DFT results

Within DFT (PBEsol), In3Pt7 (C2/m) is found to have an energy of formation of -0.38 eV/atom.